Computed values

When the reaction MoCl2* + H* → MoCl* + HCl* on Mo/Si-terminated tetragonal MoSi2(110) is calculated with harmonic transition-state theory on RPBE//rev-vdW-DF2, the log10 of the forward rate constant in s⁻¹ at 200 °C, per site at unit coverages is -2.7, the log10 of the forward rate constant in s⁻¹ at 300 °C, per site at unit coverages is 0.1, the log10 of the forward rate constant in s⁻¹ at 400 °C, per site at unit coverages is 2.1 and the base-10 logarithm of the per-site reverse rate constant in s⁻¹ at 300 °C and unit coverages is 12.5.